We ran detailed balance with unit sticking on r2SCAN+rVV10//rev-vdW-DF2 on SiHF3* on Ru(0001) (remark: the same calculation in rev-vdW-DF2 missed its lab check on binding energies) and found that its log10 of the desorption rate constant in s⁻¹ (200 °C) is 12.0, its log10 of the desorption rate constant in s⁻¹ (300 °C) is 12.4 and its log10 of the desorption rate constant in s⁻¹ (400 °C) is 12.7.
When MoO2I on Si-terminated h-MoSi2(10-11) is calculated with detailed balance with unit sticking on optB88-vdW//rev-vdW-DF2 (remark: the same calculation in rev-vdW-DF2 missed its lab check on binding energies), the log10 of the desorption rate constant in s⁻¹ (200 °C) is -32.4, the log10 of the desorption rate constant in s⁻¹ (300 °C) is -23.4 and the log10 of the desorption rate constant in s⁻¹ (400 °C) is -17.1.
We ran detailed balance with unit sticking on optB88-vdW//rev-vdW-DF2 on AlH2(EtCp) adsorbed on Al-terminated RuAl(100) (remark: the same calculation in rev-vdW-DF2 missed its lab check on binding energies) and found that its log10 of the desorption rate constant in s⁻¹ (200 °C) is -8.7, its log10 of the desorption rate constant in s⁻¹ (300 °C) is -3.9 and its log10 of the desorption rate constant in s⁻¹ (400 °C) is -0.6.
When N2* on Mo(110) is calculated with detailed balance with unit sticking on RPBE//rev-vdW-DF2 (remark: the same calculation in rev-vdW-DF2 missed its lab check on binding energies), the log10 of the desorption rate constant in s⁻¹ (200 °C) is 8.3, the log10 of the desorption rate constant in s⁻¹ (300 °C) is 9.7 and the log10 of the desorption rate constant in s⁻¹ (400 °C) is 10.6.
When a SiH2I2 surface species on C54-TiSi2(131) with Si and Ti in the outermost layer (axis lengths a < b < c) is calculated with detailed balance with unit sticking on optB88-vdW//rev-vdW-DF2 (remark: the same calculation in rev-vdW-DF2 missed its lab check on binding energies; an adsorbate has partly split; some starts fell apart, so it may be short-lived), the log10 of the desorption rate constant in s⁻¹ (200 °C) is -6.8, the log10 of the desorption rate constant in s⁻¹ (300 °C) is -2.7 and the log10 of the desorption rate constant in s⁻¹ (400 °C) is 0.2.
We ran detailed balance with unit sticking on rev-vdW-DF2 on CH3CHO on the Co/Si-terminated (110) surface of CoSi2 (remark: this method missed its lab check on binding energies) and found that its log10 of the desorption rate constant in s⁻¹ (200 °C) is 0.4, its log10 of the desorption rate constant in s⁻¹ (300 °C) is 3.4 and its log10 of the desorption rate constant in s⁻¹ (400 °C) is 5.5.
We ran detailed balance with unit sticking on RPBE//rev-vdW-DF2 on SiO* on Ir(111) (remark: the same calculation in rev-vdW-DF2 missed its lab check on binding energies) and found that its log10 of the desorption rate constant in s⁻¹ (200 °C) is -10.4, its log10 of the desorption rate constant in s⁻¹ (300 °C) is -5.9 and its log10 of the desorption rate constant in s⁻¹ (400 °C) is -2.7.
We ran detailed balance with unit sticking on r2SCAN+rVV10//rev-vdW-DF2 on H2O adsorbed on Ni(111) (remark: the same calculation in rev-vdW-DF2 missed its lab check on binding energies) and found that its log10 of the desorption rate constant in s⁻¹ (200 °C) is 9.0, its log10 of the desorption rate constant in s⁻¹ (300 °C) is 9.9 and its log10 of the desorption rate constant in s⁻¹ (400 °C) is 10.5.
When SiH3N(CH3)2 adsorbed on Ni-terminated δ-Ni2Si(100) (axes b < a < c) is calculated with detailed balance with unit sticking on RPBE//rev-vdW-DF2 (remark: the same calculation in rev-vdW-DF2 missed its lab check on binding energies; some starts fell apart, so it may be short-lived), the log10 of the desorption rate constant in s⁻¹ (200 °C) is 7.2, the log10 of the desorption rate constant in s⁻¹ (300 °C) is 9.2 and the log10 of the desorption rate constant in s⁻¹ (400 °C) is 10.6.
We ran detailed balance with unit sticking on optB88-vdW//rev-vdW-DF2 on cyclo[CH2CH2CH2CH2CHCH] adsorbed on Cu(111) (remark: the same calculation in rev-vdW-DF2 missed its lab check on binding energies) and found that its log10 of the desorption rate constant in s⁻¹ (200 °C) is 8.9, its log10 of the desorption rate constant in s⁻¹ (300 °C) is 10.1 and its log10 of the desorption rate constant in s⁻¹ (400 °C) is 10.9.
We ran detailed balance with unit sticking on r2SCAN+rVV10//rev-vdW-DF2 on AlF on the Al/Rh-terminated (110) surface of RhAl (remark: the same calculation in rev-vdW-DF2 missed its lab check on binding energies) and found that its log10 of the desorption rate constant in s⁻¹ (200 °C) is -19.9, its log10 of the desorption rate constant in s⁻¹ (300 °C) is -13.8 and its log10 of the desorption rate constant in s⁻¹ (400 °C) is -9.4.
When C6H6 on the Al-terminated (110) surface of Al3Ti is calculated with detailed balance with unit sticking on r2SCAN+rVV10//rev-vdW-DF2 (remark: the same calculation in rev-vdW-DF2 missed its lab check on binding energies), the log10 of the desorption rate constant in s⁻¹ (200 °C) is 10.2, the log10 of the desorption rate constant in s⁻¹ (300 °C) is 11.0 and the log10 of the desorption rate constant in s⁻¹ (400 °C) is 11.5.